First-principles data

RPBE on r2SCAN geometries run on Pd [Fm-3m], intrinsic stacking fault on (111), under 3% compressive strain along the plane's normal, counting the work against that constant stress (remark: not checked against measurements) finished: planar fault energy = 167 mJ/m²
RPBE//rev-vdW-DF2 run on Al(N(CH3)2)(CH3) adsorbate on a γ-TiAl(110) slab with a terminating Al layer (remark: the same calculation in rev-vdW-DF2 missed its lab check) finished: energy of formation from Al(s), CH4(g), NH3(g) and H2(g) = 1.74 eV
HSE06-D3//r2SCAN+rVV10 run on HBr adsorbed on hydroxylated m-HfO2(001), 7.6 bridging OH nm⁻², coverage 0.95 per nm², reacted: split into Br (on Hf) and H (on O), 1 Br-H bond opened (remark: not checked against measurements; other products may be lower) finished: ΔE_ads, reactive, from the gas phase (exothermic < 0) = -1.81 eV
HSE06 + Boltzmann transport with a constant mean free path run on Rh3Se8 [R-3], after r2SCAN structural relaxation (remark: not checked against measurements) finished: three-axis-averaged transverse orbital Δρ/ρ(0) at Bℓ = 100 T nm (ℓ the mean free path) = 0.70 %, three-axis-averaged transverse orbital Δρ/ρ(0) at Bℓ = 1000 T nm (ℓ the mean free path) = 36 %, ordinary (orbital) longitudinal magnetoresistance averaged over three axes at a field–mean-free-path product of 100 T nm = 0.49 %, ordinary (orbital) longitudinal magnetoresistance averaged over three axes at a field–mean-free-path product of 1000 T nm = 16 %
HSE06 run on diamond cubic Si [Fd-3m], point defect Ar_i, each chemical potential set to the energy per atom of the pure element (remark: a lower state may be missing; not checked against measurements) finished: E_form (EF at midgap) = 6.49 eV, thermodynamically stable charge state at EF = E_VBM + Eg/2 = 0.00 e, defect formation energy ΔHD,q (q = 0, EF = EV) = 6.49 eV
unimolecular rate theory on ωB97M(2)//PBE0-D3(BJ) run on gaseous AlF, 10 Pa partial pressure, N2 buffer gas at 100 Pa (remark: the same calculation in ωB97M-V missed its lab check on main-group rates) finished: log10 of the upper limit to the total single-step unimolecular decomposition rate in s⁻¹ at 100 °C = -86.7, log10 of the upper limit to the total single-step unimolecular decomposition rate in s⁻¹ at 200 °C = -66.9, log10 of the upper limit to the total single-step unimolecular decomposition rate in s⁻¹ at 300 °C = -54.1, log10 of the upper limit to the total single-step unimolecular decomposition rate in s⁻¹ at 400 °C = -45.1
HSE06 (relaxed in HSE06) run on a-In2O3:O_i, at a site where it rests at charge 0 as a peroxide ion, with O bonded to In at 2.24 Å, In at 2.37 Å, In at 2.47 Å, and O bonded to In at 2.28 Å, In at 2.29 Å, In at 2.31 Å (remark: a learned potential made the glass; not checked against measurements, and a related check on crystals missed; one site in one model) finished: (0/-) level's depth below the conduction band minimum = 0.13 eV, (-/2-) level's depth below the conduction band minimum = 0.75 eV, (0/2-) level relative to the valence band maximum = 1.78 eV, (0/-) level relative to the valence band maximum = 2.08 eV, (-/2-) level relative to the valence band maximum = 1.47 eV
r2SCAN+rVV10//rev-vdW-DF2 run on CH3C(CH2)NCH adsorbed on Si-terminated CoSi2(111) (remark: the same calculation in rev-vdW-DF2 missed its lab check) finished: E_form (ref. CH4(g), NH3(g), H2(g)) = 4.60 eV